Relaxed structures from a DFT study of Zn on Si's site near the interface of amorphous SiO2 on amorphous InGaZnO4

They can include metastable forms and reference structures, such as a clean host or a free molecule. Learned potentials proposed many of the starting structures, and made any amorphous part.

A periodic cell (Ga20In20O150Si34Zn21), relaxed in r2SCAN:
245
Lattice="11 0 0 0 11 0 0 0 26.3236" pbc="T T T"
O 4.335 7.358 0.007
O 6.93 4.564 0.094
Si 9.275 10.119 0.118
O 4.713 10.346 0.125
O 7.587 10.015 0.228
O 9.737 0.589 0.44
O 6.698 1.93 0.418
O 4.627 3.836 0.514
Zn 0.491 5.783 0.548
O 1.548 7.506 0.545
Zn 8.828 2.196 0.592
O 2.188 2.549 0.687
Ga 6.244 0.204 0.755
O 2.056 10.471 0.802
In 5.448 5.832 0.989
O 9.6 6.031 0.974
O 6.744 7.454 1.173
O 10.001 9.073 1.156
In 8.726 7.563 1.95
Ga 0.904 8.768 1.903
Zn 3 3.919 1.967
In 1.888 1.053 2.183
O 9.038 3.262 2.18
O 1.067 4.761 2.193
O 6.045 10.821 2.518
O 4.305 5.425 2.699
Zn 4.589 9.415 2.69
O 2.681 8.492 2.842
Ga 10.68 3.652 2.862
O 10.911 7.51 3.089
O 0.713 10.282 3.142
O 5.994 2.871 3.16
O 0.439 2.05 3.316
O 3.491 10.966 3.316
O 3.133 2.569 3.425
Zn 7.854 2.511 3.473
Zn 3.649 7.026 3.745
O 8.168 8.568 3.696
Ga 5.553 4.529 3.81
O 7.015 5.652 3.927
Zn 0.788 5.944 3.9
Zn 7.397 10.304 3.875
In 5.034 1.224 4.007
O 8.549 0.849 4.235
O 5.127 8.248 4.234
Ga 2.228 9.887 4.16
O 10.35 4.563 4.501
In 10.636 0.64 4.655
In 9.954 8.217 4.829
O 2.406 6.165 4.931
Zn 6.823 7.428 4.87
Ga 2.558 2.238 5.159
O 6.153 10.903 5.288
O 1.75 0.587 5.385
In 8.391 4.964 5.403
O 4.763 4.612 5.467
O 7.28 3.172 5.574
O 2.642 9.033 5.706
O 10.603 9.874 5.789
O 4.261 1.917 5.905
O 8.591 6.984 5.883
Zn 5.015 9.325 5.958
O 0.19 7.026 6.115
O 10.109 1.886 6.31
O 1.862 3.584 6.252
Zn 10.871 3.678 6.332
Ga 3.143 5.003 6.281
In 7.922 1.26 6.358
Ga 1.893 7.552 6.524
Ga 5.626 3.519 6.743
O 6.201 7.939 6.915
In 1.977 10.505 7.249
O 9.452 4.789 7.3
O 3 6.399 7.447
O 8.169 10.505 7.442
Ga 10 6.644 7.519
Ga 4.507 0.967 7.649
O 6.133 1.835 7.611
O 4.241 10.147 7.566
O 6.601 4.917 7.66
Zn 10.035 9.852 7.661
Ga 7.508 8.834 7.846
O 3.999 3.912 7.905
O 2.745 1.273 8.171
O 1.58 8.636 8.192
O 9.207 8.144 8.302
Zn 10.364 1.679 8.35
O 8.489 2.222 8.448
Zn 5.686 6.614 8.376
O 0.316 0.014 8.485
Ga 2.4 3.034 8.457
Ga 7.965 4.029 8.605
O 0.566 3.269 8.729
O 0.353 6.182 8.791
Ga 6.821 1.45 9.408
In 2.289 6.963 9.41
O 4.355 7.621 9.486
O 6.829 9.083 9.557
O 5.031 0.707 9.681
Ga 10.788 4.685 9.659
In 4.752 9.605 9.728
Zn 4.839 4.09 9.833
O 6.622 3.29 9.915
O 8.953 4.878 9.944
Zn 0.951 9.645 9.996
O 3.132 3.014 10.248
O 6.306 6.124 10.416
O 3.499 5.542 10.565
O 7.687 0.666 10.838
In 8.387 9.565 10.83
O 2.855 10.111 10.756
O 10.33 10.287 10.879
In 3.172 1.115 11.003
O 1.405 7.995 11.112
Ga 7.946 5.852 11.222
O 0.565 4.959 11.313
Ga 4.789 6.715 11.312
O 9.788 2.467 11.409
Zn 2.387 4.259 11.529
O 8.998 7.312 11.633
In 7.748 2.663 11.776
Ga 10.59 0.849 11.853
O 1.286 1.557 11.987
O 4.762 8.472 12.045
O 5.712 2.472 12.33
In 0.157 6.9 12.368
Zn 10.61 3.789 12.581
O 7.583 4.634 12.556
O 7.577 9.431 12.745
In 2.71 8.917 12.763
O 3.618 1.084 13.083
O 4.573 5.694 13.06
O 2.192 6.838 13.404
O 9.953 0.015 13.456
Zn 7.925 0.181 13.535
Si 5.137 1.503 13.533
O 2.461 4.138 13.455
O 10.145 5.468 13.534
Zn 8.551 7.909 13.535
Ga 5.788 9.157 13.511
O 5.948 0.09 13.62
O 10.425 8.37 13.783
O 1.391 10.13 13.838
O 8.21 2.049 13.922
In 5.968 4.199 13.888
Si 3.126 5.592 13.892
In 1.905 2.003 14.007
O 10.849 2.648 14.141
Si 10.853 9.87 14.245
O 6.737 7.755 14.412
O 4.137 9.143 14.525
O 5.161 2.495 14.784
Si 9.425 2.505 14.923
Si 9.762 5.375 15.107
O 9.004 3.988 15.431
O 6.38 5.297 15.51
O 3.462 5.595 15.47
O 8.727 6.599 15.452
Si 7.075 6.702 15.624
O 10.401 10.07 15.82
O 0.148 5.422 15.906
O 2.168 1.99 15.979
Si 4.147 9.645 16.084
O 9.612 1.552 16.205
O 5.49 10.541 16.238
O 2.847 10.494 16.489
Si 9.535 0.052 16.79
O 7.967 10.63 16.812
Si 3.617 5.056 16.996
Si 2.593 0.976 17.127
O 4.463 3.699 17.059
O 6.72 7.361 17.055
O 4.295 8.439 17.142
Si 6.508 0.111 17.346
O 6.412 1.731 17.438
Si 0.659 5.606 17.429
O 2.106 4.865 17.578
O 0.753 7.171 17.682
Si 5.066 2.508 17.937
O 4.497 6.052 17.93
Si 5.323 7.424 17.873
O 3.916 1.377 17.988
O 10.05 0.027 18.324
O 1.459 0.876 18.261
O 10.521 4.905 18.403
O 6.144 10.492 18.805
Si 0.135 0.936 19.138
Zn 0.288 8.011 19.144
O 10.552 2.43 19.301
O 5.445 3.092 19.417
O 5.778 7.945 19.35
Si 10.425 3.971 19.715
Si 5.562 9.464 19.901
O 2.651 6.169 20.078
O 3.936 9.499 20.113
O 2.006 7.424 20.426
O 3.128 3.736 20.452
O 10.646 8.899 20.52
O 0.455 0.38 20.62
Si 4.736 3.751 20.689
O 9.094 4.16 20.653
O 0.612 4.47 20.682
Si 2.11 4.865 20.973
O 5.177 5.293 20.974
Si 3.083 8.541 21.097
O 6.235 9.801 21.32
Si 0.461 9.954 21.392
O 1.993 9.497 21.775
O 5.014 2.923 22.039
O 4.072 7.615 21.978
Si 8.854 3.941 22.243
Si 5.09 6.363 22.184
O 6.578 6.95 22.349
O 7.593 2.964 22.499
O 2.214 5.124 22.556
O 10.747 10.084 22.829
Si 6.569 10.312 22.826
O 9.009 7.989 22.869
O 8.178 10.471 22.947
Si 6.162 2.415 23.045
O 10.204 3.396 22.954
O 8.562 5.361 23.035
O 6.035 0.819 23.082
Si 7.921 6.858 23.213
Si 9.374 9.498 23.393
O 4.595 5.566 23.539
Si 3.063 5.119 23.926
O 5.976 9.301 23.914
O 5.858 3.001 24.524
Si 10.574 3.428 24.543
O 2.941 3.667 24.647
O 0.725 2.33 24.815
O 2.471 6.32 24.844
O 7.59 6.905 24.813
O 9.549 9.461 24.991
O 2.986 0.924 25.105
O 10.929 4.916 25.135
O 2.846 9.088 25.11
O 9.13 3.175 25.287
Si 2.245 2.373 25.391
In 8.723 5.27 25.633
In 6.244 8.442 25.704
Si 2.795 7.599 25.791
Si 3.137 10.495 25.911
Si 5.964 3.271 26.11

A periodic cell (Ga20In20O150Si34Zn21), relaxed in r2SCAN:
245
Lattice="11 0 0 0 11 0 0 0 26.3236" pbc="T T T"
O 4.336 7.358 0.006
O 6.93 4.564 0.094
Si 9.275 10.119 0.117
O 4.713 10.346 0.125
O 7.587 10.015 0.227
O 9.737 0.589 0.439
O 6.698 1.931 0.417
O 4.627 3.837 0.514
Zn 0.491 5.783 0.548
O 1.548 7.506 0.545
Zn 8.828 2.197 0.592
O 2.188 2.549 0.686
Ga 6.244 0.204 0.755
O 2.056 10.471 0.802
In 5.448 5.832 0.989
O 9.6 6.031 0.973
O 6.744 7.454 1.172
O 10.002 9.074 1.156
In 8.726 7.564 1.949
Ga 0.904 8.768 1.903
Zn 3 3.919 1.966
In 1.888 1.053 2.182
O 9.038 3.262 2.18
O 1.067 4.761 2.192
O 6.045 10.821 2.518
O 4.305 5.425 2.698
Zn 4.59 9.416 2.689
O 2.682 8.492 2.842
Ga 10.68 3.652 2.862
O 10.911 7.511 3.089
O 0.713 10.283 3.142
O 5.994 2.871 3.16
O 0.439 2.05 3.316
O 3.492 10.966 3.316
O 3.133 2.569 3.425
Zn 7.854 2.511 3.473
Zn 3.649 7.026 3.745
O 8.168 8.568 3.696
Ga 5.554 4.529 3.81
O 7.015 5.652 3.926
Zn 0.788 5.944 3.9
Zn 7.397 10.304 3.875
In 5.034 1.224 4.007
O 8.549 0.85 4.234
O 5.127 8.248 4.234
Ga 2.228 9.887 4.16
O 10.35 4.563 4.5
In 10.636 0.64 4.655
In 9.954 8.217 4.828
O 2.407 6.165 4.93
Zn 6.823 7.428 4.87
Ga 2.558 2.238 5.159
O 6.153 10.903 5.288
O 1.75 0.587 5.384
In 8.391 4.964 5.403
O 4.763 4.612 5.467
O 7.28 3.172 5.573
O 2.642 9.033 5.706
O 10.603 9.875 5.789
O 4.261 1.917 5.904
O 8.591 6.984 5.883
Zn 5.015 9.325 5.958
O 0.19 7.027 6.115
O 10.109 1.886 6.31
O 1.862 3.584 6.252
Zn 10.871 3.679 6.331
Ga 3.143 5.003 6.28
In 7.922 1.26 6.358
Ga 1.893 7.552 6.524
Ga 5.626 3.519 6.743
O 6.201 7.939 6.915
In 1.977 10.505 7.249
O 9.452 4.789 7.3
O 3.001 6.399 7.447
O 8.169 10.505 7.442
Ga 10 6.644 7.519
Ga 4.507 0.967 7.648
O 6.133 1.835 7.611
O 4.241 10.148 7.566
O 6.601 4.917 7.66
Zn 10.035 9.853 7.661
Ga 7.508 8.834 7.846
O 3.999 3.912 7.904
O 2.745 1.273 8.171
O 1.58 8.637 8.192
O 9.207 8.145 8.302
Zn 10.364 1.679 8.35
O 8.49 2.222 8.448
Zn 5.686 6.614 8.376
O 0.316 0.014 8.485
Ga 2.4 3.035 8.457
Ga 7.965 4.029 8.605
O 0.566 3.269 8.729
O 0.353 6.182 8.791
Ga 6.821 1.45 9.408
In 2.289 6.963 9.41
O 4.355 7.621 9.486
O 6.829 9.084 9.557
O 5.031 0.708 9.681
Ga 10.788 4.686 9.658
In 4.752 9.606 9.727
Zn 4.839 4.09 9.833
O 6.622 3.29 9.915
O 8.953 4.878 9.943
Zn 0.951 9.646 9.996
O 3.132 3.014 10.248
O 6.306 6.124 10.415
O 3.499 5.542 10.565
O 7.687 0.667 10.838
In 8.387 9.565 10.83
O 2.855 10.111 10.756
O 10.33 10.287 10.878
In 3.172 1.116 11.003
O 1.405 7.995 11.112
Ga 7.946 5.852 11.222
O 0.565 4.959 11.313
Ga 4.789 6.716 11.312
O 9.788 2.467 11.408
Zn 2.387 4.259 11.529
O 8.998 7.312 11.633
In 7.748 2.663 11.776
Ga 10.59 0.849 11.853
O 1.286 1.558 11.987
O 4.762 8.472 12.045
O 5.712 2.473 12.33
In 0.157 6.9 12.368
Zn 10.61 3.789 12.581
O 7.583 4.635 12.556
O 7.577 9.432 12.745
In 2.71 8.917 12.763
O 3.618 1.085 13.083
O 4.573 5.694 13.06
O 2.192 6.839 13.404
O 9.953 0.015 13.456
Zn 7.925 0.182 13.534
Si 5.137 1.503 13.532
O 2.461 4.138 13.455
O 10.145 5.468 13.533
Zn 8.551 7.909 13.535
Ga 5.788 9.157 13.511
O 5.948 0.091 13.62
O 10.425 8.37 13.783
O 1.391 10.13 13.837
O 8.21 2.049 13.922
In 5.967 4.2 13.887
Si 3.126 5.593 13.891
In 1.905 2.004 14.006
O 10.849 2.648 14.14
Si 10.853 9.871 14.245
O 6.737 7.755 14.412
O 4.137 9.143 14.525
O 5.161 2.495 14.783
Si 9.425 2.505 14.923
Si 9.762 5.375 15.107
O 9.004 3.988 15.43
O 6.38 5.298 15.509
O 3.462 5.595 15.47
O 8.727 6.6 15.452
Si 7.075 6.703 15.624
O 10.401 10.07 15.82
O 0.148 5.423 15.906
O 2.168 1.99 15.979
Si 4.147 9.646 16.084
O 9.612 1.553 16.205
O 5.489 10.541 16.238
O 2.847 10.495 16.489
Si 9.535 0.052 16.79
O 7.967 10.63 16.811
Si 3.617 5.056 16.996
Si 2.593 0.977 17.127
O 4.464 3.699 17.059
O 6.719 7.361 17.055
O 4.295 8.439 17.142
Si 6.508 0.111 17.346
O 6.412 1.731 17.438
Si 0.659 5.606 17.428
O 2.106 4.865 17.578
O 0.753 7.171 17.681
Si 5.066 2.508 17.937
O 4.496 6.053 17.929
Si 5.323 7.424 17.872
O 3.916 1.378 17.988
O 10.05 0.028 18.323
O 1.459 0.876 18.261
O 10.521 4.905 18.403
O 6.144 10.492 18.805
Si 0.135 0.937 19.138
Zn 0.288 8.011 19.143
O 10.552 2.43 19.301
O 5.445 3.092 19.417
O 5.778 7.945 19.35
Si 10.425 3.971 19.715
Si 5.562 9.465 19.901
O 2.652 6.169 20.078
O 3.936 9.499 20.113
O 2.006 7.424 20.426
O 3.128 3.737 20.452
O 10.646 8.899 20.52
O 0.456 0.38 20.619
Si 4.736 3.752 20.689
O 9.094 4.161 20.653
O 0.612 4.47 20.681
Si 2.11 4.865 20.973
O 5.177 5.294 20.974
Si 3.083 8.541 21.097
O 6.236 9.801 21.32
Si 0.461 9.954 21.392
O 1.993 9.497 21.775
O 5.014 2.923 22.039
O 4.072 7.615 21.977
Si 8.854 3.941 22.242
Si 5.09 6.363 22.184
O 6.578 6.95 22.349
O 7.593 2.965 22.498
O 2.214 5.124 22.556
O 10.747 10.085 22.829
Si 6.569 10.312 22.825
O 9.009 7.989 22.869
O 8.178 10.471 22.947
Si 6.162 2.416 23.044
O 10.204 3.396 22.954
O 8.562 5.361 23.036
O 6.035 0.819 23.081
Si 7.921 6.858 23.213
Si 9.374 9.498 23.393
O 4.595 5.566 23.539
Si 3.063 5.119 23.925
O 5.976 9.302 23.914
O 5.858 3.001 24.523
Si 10.574 3.428 24.543
O 2.942 3.667 24.647
O 0.725 2.33 24.815
O 2.472 6.32 24.844
O 7.59 6.905 24.812
O 9.549 9.461 24.991
O 2.987 0.924 25.104
O 10.929 4.917 25.135
O 2.846 9.088 25.109
O 9.13 3.175 25.287
Si 2.245 2.373 25.39
In 8.723 5.27 25.633
In 6.244 8.442 25.704
Si 2.795 7.599 25.79
Si 3.137 10.495 25.911
Si 5.964 3.272 26.11

A periodic cell (Ga20In20O150Si34Zn21, charge +4), relaxed in r2SCAN:
245
Lattice="11 0 0 0 11 0 0 0 26.3236" pbc="T T T"
O 6.902 4.535 0.017
O 7.621 9.956 0.143
Si 9.309 10.076 0.089
O 4.725 10.258 0.138
O 6.74 1.885 0.442
O 9.739 0.549 0.489
O 1.542 7.464 0.512
Zn 8.84 2.165 0.614
O 4.655 3.744 0.583
Zn 0.436 5.792 0.577
Ga 6.289 0.142 0.722
O 2.181 2.502 0.738
O 2.057 10.391 0.821
In 5.402 5.795 0.899
O 9.518 6.029 0.964
O 6.596 7.5 1.162
O 9.989 9.049 1.181
In 8.59 7.582 1.861
Ga 0.94 8.749 1.854
Zn 3.026 3.871 1.963
In 1.9 1.001 2.188
O 9.063 3.211 2.217
O 1.068 4.731 2.189
O 6.08 10.788 2.502
Zn 4.629 9.381 2.617
O 4.322 5.412 2.68
O 2.766 8.459 2.82
Ga 10.717 3.615 2.879
O 0.01 7.492 3.07
O 6.027 2.86 3.19
O 0.751 10.239 3.159
O 0.464 2.013 3.344
O 3.526 10.932 3.315
O 3.159 2.542 3.454
Zn 7.87 2.484 3.504
Zn 3.7 6.992 3.725
O 8.177 8.551 3.673
Ga 5.57 4.533 3.787
Zn 0.848 5.917 3.848
O 7.034 5.653 3.94
Zn 7.416 10.288 3.86
In 5.039 1.214 3.986
Ga 2.28 9.824 4.132
O 8.561 0.827 4.276
O 5.177 8.231 4.263
O 10.392 4.533 4.52
In 10.671 0.603 4.664
In 9.996 8.186 4.752
O 2.433 6.165 4.94
Zn 6.863 7.421 4.885
Ga 2.585 2.22 5.18
O 6.178 10.883 5.281
O 1.77 0.573 5.421
In 8.433 4.949 5.378
O 4.791 4.598 5.457
O 7.324 3.159 5.601
O 2.698 9.019 5.71
O 8.601 6.984 5.849
O 10.572 9.844 5.773
O 4.291 1.891 5.93
Zn 5.015 9.314 5.954
O 0.191 7.031 6.117
O 10.128 1.864 6.343
O 1.898 3.562 6.304
Zn 10.899 3.679 6.331
Ga 3.183 4.993 6.286
In 7.927 1.239 6.378
Ga 1.919 7.515 6.463
Ga 5.659 3.514 6.734
O 6.24 7.946 6.919
In 2.046 10.499 7.249
O 9.462 4.792 7.303
O 3.033 6.411 7.438
Ga 10.024 6.644 7.529
O 8.18 10.532 7.53
O 6.174 1.84 7.642
Zn 10.049 9.831 7.627
O 4.303 10.15 7.567
Ga 4.55 0.975 7.663
O 6.601 4.912 7.691
O 4.033 3.92 7.904
Ga 7.526 8.845 7.889
O 1.58 8.655 8.187
O 2.79 1.256 8.258
Zn 10.387 1.679 8.339
Zn 5.658 6.603 8.348
O 9.225 8.14 8.308
Ga 2.421 3.049 8.435
O 0.332 0.01 8.477
O 8.532 2.229 8.502
Ga 7.986 4.04 8.606
O 0.58 3.253 8.758
O 0.37 6.168 8.794
Ga 6.867 1.441 9.44
In 2.29 6.971 9.38
O 4.367 7.627 9.476
O 6.856 9.065 9.608
O 5.091 0.688 9.717
Ga 10.781 4.678 9.661
Zn 4.878 4.137 9.816
In 4.782 9.598 9.767
Zn 0.938 9.627 9.934
O 6.654 3.271 9.957
O 8.944 4.914 9.95
O 3.171 3.062 10.241
O 6.234 6.052 10.43
O 3.445 5.591 10.575
O 2.836 10.116 10.715
O 10.337 10.319 10.796
O 7.734 0.685 10.93
In 3.143 1.128 10.899
In 8.419 9.495 10.885
O 1.361 8.031 11.07
Ga 7.9 5.874 11.204
O 0.53 4.977 11.33
Ga 4.751 6.733 11.328
O 9.8 2.541 11.402
Zn 2.372 4.275 11.51
O 8.916 7.351 11.648
Ga 10.589 0.898 11.766
In 7.772 2.738 11.806
O 1.278 1.607 11.916
O 4.749 8.507 12.039
O 5.741 2.543 12.4
In 0.149 6.912 12.355
Zn 10.614 3.842 12.625
O 7.589 4.694 12.594
In 2.682 8.969 12.723
O 7.561 9.456 12.82
O 3.61 1.093 12.999
O 4.527 5.732 13.078
O 9.886 0.037 13.311
O 2.403 4.182 13.44
O 2.158 6.891 13.377
Zn 7.902 0.221 13.524
Si 5.091 1.519 13.517
Ga 5.72 9.186 13.547
O 5.939 0.132 13.639
O 10.162 5.509 13.588
Zn 8.495 7.887 13.602
O 10.381 8.401 13.668
O 1.326 10.211 13.718
In 1.895 2.022 13.937
In 5.932 4.28 13.88
Si 3.067 5.632 13.902
O 8.196 2.057 13.961
O 10.828 2.658 14.127
Si 10.798 9.902 14.119
O 6.633 7.753 14.4
O 4.053 9.261 14.504
O 5.043 2.563 14.739
Si 9.425 2.519 14.959
Si 9.699 5.421 15.143
O 8.98 4.006 15.435
O 8.626 6.643 15.411
O 6.32 5.31 15.544
O 3.37 5.645 15.486
Si 6.968 6.742 15.658
O 10.321 10.06 15.66
O 2.237 2.117 15.901
O 0.028 5.52 16.035
Si 4.033 9.746 16.083
O 9.682 1.551 16.211
O 5.391 10.602 16.268
O 2.733 10.611 16.473
O 7.904 10.733 16.576
Si 9.501 0.007 16.687
Si 3.535 5.129 17.026
Si 2.505 1.099 17.115
O 4.435 3.802 17.074
O 6.568 7.42 17.058
O 4.147 8.505 17.092
Si 6.503 0.203 17.268
O 6.327 1.814 17.334
O 2.034 4.897 17.622
Si 0.485 5.382 17.58
Si 5.018 2.579 17.94
Si 5.174 7.548 17.899
O 3.819 1.483 17.989
O 4.337 6.173 17.98
O 1.247 1.146 18.116
O 0.283 6.873 18.158
O 10.041 10.764 18.179
O 10.476 4.406 18.388
O 6.381 10.611 18.769
Si 10.99 0.761 19.044
O 5.643 8.153 19.332
O 10.047 2.029 19.387
O 5.459 3.122 19.404
Zn 1.182 7.461 19.593
O 2.619 8.575 19.645
Si 10.272 3.574 19.762
Si 5.853 9.653 19.948
O 0.542 0.129 20.414
O 3.134 3.678 20.411
O 4.384 10.079 20.532
O 0.612 3.672 20.631
O 1.884 6.046 20.552
O 0.098 8.541 20.602
Si 4.72 3.811 20.655
O 9.064 4.122 20.715
O 5.069 5.39 20.824
Si 1.902 4.513 21.016
Si 3.327 8.964 21.056
O 6.766 9.772 21.272
Si 0.661 9.851 21.385
O 4.044 7.723 21.814
O 5.052 3.063 22.038
O 2.173 9.645 21.958
Si 4.979 6.422 22.063
Si 8.833 3.956 22.307
O 6.494 6.907 22.342
O 7.599 2.979 22.617
O 2.001 4.656 22.637
O 10.71 10.011 22.664
Si 6.687 10.356 22.807
O 6.015 0.822 22.875
O 8.893 8.053 22.864
Si 6.136 2.414 23.022
O 10.189 3.424 23.011
O 8.545 5.398 23.084
Si 7.836 6.886 23.203
O 8.234 10.595 23.239
O 4.401 5.592 23.364
Si 9.399 9.504 23.42
O 5.96 9.338 23.815
Si 2.952 5.044 23.879
O 5.784 2.859 24.548
Si 10.6 3.416 24.576
O 2.332 6.309 24.707
O 0.762 2.333 24.837
O 2.989 3.68 24.785
O 7.523 6.934 24.814
O 9.756 9.441 24.995
O 2.826 9.06 25.082
O 3.005 0.894 25.165
O 10.904 4.92 25.174
Si 2.274 2.352 25.436
O 9.175 3.158 25.361
In 8.69 5.276 25.566
In 6.13 8.439 25.612
Si 2.734 7.539 25.685
Si 3.134 10.438 25.913
Si 5.966 3.198 26.108
O 4.286 7.245 26.171

A periodic cell (Ga20In20O150Si34Zn21), relaxed in r2SCAN:
245
Lattice="11 0 0 0 11 0 0 0 26.3236" pbc="T T T"
O 6.909 4.543 0.016
O 4.78 10.298 0.038
Si 9.336 10.065 0.097
O 7.641 9.954 0.158
O 9.781 0.543 0.401
O 6.757 1.888 0.434
O 1.547 7.486 0.506
Zn 8.878 2.151 0.583
O 4.668 3.742 0.573
Zn 0.446 5.793 0.584
Ga 6.31 0.146 0.726
O 2.187 2.525 0.728
O 2.136 10.45 0.809
In 5.406 5.796 0.911
O 9.536 6.049 0.957
O 6.627 7.481 1.143
O 10.003 9.047 1.201
In 8.615 7.577 1.887
Ga 0.923 8.715 1.904
Zn 3.01 3.889 1.98
In 1.918 1.013 2.193
O 9.067 3.228 2.172
O 1.067 4.742 2.196
O 6.071 10.774 2.489
O 4.315 5.406 2.675
Zn 4.634 9.373 2.701
O 2.727 8.456 2.828
Ga 10.703 3.614 2.865
O 10.975 7.471 3.087
O 0.75 10.248 3.133
O 6.014 2.844 3.171
O 0.465 2.017 3.324
O 3.528 10.93 3.332
O 3.153 2.542 3.445
Zn 7.872 2.481 3.449
Zn 3.675 6.991 3.744
O 8.164 8.54 3.676
Ga 5.565 4.513 3.787
O 7.027 5.63 3.916
Zn 0.815 5.906 3.907
Zn 7.419 10.287 3.865
In 5.049 1.206 4.011
Ga 2.26 9.84 4.147
O 8.565 0.832 4.229
O 5.145 8.219 4.265
O 10.371 4.525 4.506
In 10.652 0.612 4.653
In 9.967 8.174 4.782
O 2.431 6.139 4.939
Zn 6.839 7.402 4.881
Ga 2.567 2.215 5.173
O 6.18 10.889 5.283
O 1.757 0.565 5.396
In 8.41 4.936 5.38
O 4.776 4.586 5.452
O 7.293 3.154 5.588
O 2.657 9.012 5.706
O 10.566 9.842 5.759
O 4.268 1.891 5.918
O 8.604 6.955 5.86
Zn 5.04 9.316 5.971
O 0.201 7.003 6.102
O 10.113 1.861 6.311
O 1.875 3.563 6.277
Zn 10.877 3.656 6.336
Ga 3.168 4.984 6.29
In 7.925 1.237 6.354
Ga 1.904 7.527 6.51
Ga 5.647 3.511 6.738
O 6.219 7.939 6.944
In 2.006 10.491 7.249
O 9.453 4.771 7.294
O 3.026 6.394 7.449
Ga 10.002 6.628 7.5
O 8.171 10.511 7.487
O 6.144 1.83 7.619
Zn 10.041 9.828 7.635
O 4.253 10.149 7.571
Ga 4.513 0.971 7.666
O 6.594 4.915 7.669
O 4.01 3.907 7.903
Ga 7.518 8.833 7.887
O 2.75 1.268 8.207
O 1.573 8.625 8.174
Zn 10.365 1.663 8.34
O 9.217 8.126 8.288
Ga 2.398 3.04 8.449
Zn 5.658 6.612 8.368
O 8.499 2.223 8.463
O 0.322 10.998 8.459
Ga 7.967 4.03 8.602
O 0.559 3.255 8.748
O 0.358 6.16 8.776
Ga 6.835 1.46 9.412
In 2.278 6.968 9.4
O 4.345 7.635 9.495
O 6.837 9.081 9.598
O 5.04 0.714 9.693
Ga 10.771 4.68 9.659
In 4.757 9.615 9.74
Zn 4.844 4.114 9.838
O 6.627 3.294 9.928
O 8.935 4.914 9.932
Zn 0.925 9.653 9.972
O 3.13 3.046 10.248
O 6.254 6.092 10.426
O 3.465 5.568 10.58
O 2.837 10.125 10.736
O 10.309 10.334 10.836
O 7.674 0.69 10.87
In 8.368 9.599 10.891
In 3.141 1.133 10.968
O 1.371 8.014 11.085
Ga 7.908 5.859 11.212
O 0.523 4.982 11.326
Ga 4.757 6.738 11.322
O 9.758 2.53 11.409
Zn 2.355 4.277 11.528
O 8.934 7.329 11.646
Ga 10.565 0.905 11.805
In 7.726 2.68 11.806
O 1.262 1.609 11.954
O 4.746 8.503 12.049
In 0.124 6.92 12.347
O 5.698 2.524 12.354
Zn 10.555 3.847 12.61
O 7.579 4.662 12.581
In 2.683 8.945 12.725
O 7.551 9.473 12.812
O 3.591 1.124 13.053
O 4.54 5.737 13.089
O 9.91 0.061 13.383
O 2.159 6.882 13.396
Si 5.094 1.549 13.537
O 2.424 4.187 13.456
Ga 5.738 9.207 13.534
Zn 7.898 0.212 13.639
O 10.144 5.521 13.6
Zn 8.488 7.899 13.559
O 5.919 0.146 13.655
O 10.378 8.401 13.691
O 1.348 10.169 13.746
In 5.939 4.25 13.901
Si 3.085 5.638 13.908
In 1.882 2.054 13.978
O 8.194 2.084 13.985
O 10.828 2.697 14.14
Si 10.814 9.898 14.137
O 6.641 7.778 14.418
O 4.065 9.253 14.507
O 5.082 2.556 14.778
Si 9.43 2.54 14.964
Si 9.699 5.44 15.156
O 8.63 6.652 15.449
O 9.001 4.022 15.48
O 6.323 5.326 15.546
O 3.378 5.656 15.498
Si 6.971 6.755 15.655
O 10.356 10.051 15.697
O 2.153 2.118 15.946
O 0.04 5.559 16.037
Si 4.04 9.748 16.073
O 9.694 1.56 16.216
O 5.4 10.596 16.284
O 2.742 10.612 16.464
O 7.914 10.751 16.555
Si 9.518 0.018 16.685
Si 3.537 5.145 17.038
Si 2.489 1.095 17.119
O 4.402 3.802 17.1
O 6.579 7.435 17.064
O 4.149 8.51 17.09
Si 6.514 0.212 17.263
O 6.329 1.819 17.344
O 2.034 4.944 17.637
Si 0.479 5.413 17.586
Si 4.999 2.569 17.929
Si 5.182 7.561 17.893
O 3.818 1.462 17.991
O 4.359 6.181 17.986
O 1.269 1.072 18.175
O 0.219 6.881 18.187
O 10.012 10.771 18.195
O 10.49 4.386 18.363
O 6.421 10.62 18.769
Si 10.986 0.737 19.072
O 5.659 8.171 19.328
O 10.062 2.026 19.401
O 5.452 3.099 19.402
Zn 1.211 7.456 19.573
O 2.666 8.555 19.594
Si 10.296 3.575 19.745
Si 5.879 9.669 19.95
O 0.474 0.11 20.467
O 3.14 3.64 20.461
O 1.959 6.042 20.505
O 4.425 10.101 20.547
O 0.626 3.693 20.62
O 0.085 8.51 20.59
Si 4.726 3.786 20.658
O 9.08 4.121 20.697
O 5.081 5.367 20.814
Si 1.917 4.537 21.009
Si 3.352 8.968 20.996
O 6.823 9.776 21.255
Si 0.655 9.796 21.382
O 4.069 7.729 21.778
O 2.192 9.629 21.905
O 5.095 3.041 22.037
Si 4.979 6.42 22.036
Si 8.861 3.955 22.292
O 6.5 6.888 22.318
O 7.639 2.958 22.601
O 1.986 4.683 22.635
O 10.777 9.928 22.723
Si 6.748 10.339 22.796
O 6.071 0.807 22.892
O 8.893 8.033 22.852
Si 6.179 2.402 23.026
O 10.223 3.446 22.995
O 8.549 5.392 23.052
Si 7.833 6.87 23.192
O 8.298 10.586 23.22
O 4.396 5.599 23.34
Si 9.431 9.464 23.434
O 6.035 9.305 23.793
Si 2.939 5.075 23.867
O 5.819 2.864 24.542
Si 10.605 3.445 24.574
O 2.35 6.36 24.687
O 0.769 2.355 24.828
O 2.988 3.721 24.784
O 7.519 6.908 24.798
O 9.737 9.36 25.014
O 3.025 0.938 25.128
O 2.843 9.092 25.076
O 10.929 4.935 25.174
O 9.164 3.171 25.313
Si 2.28 2.385 25.43
In 8.709 5.272 25.588
In 6.161 8.448 25.62
Si 2.744 7.574 25.688
Si 3.175 10.483 25.888
Si 5.982 3.203 26.111
O 4.293 7.266 26.18
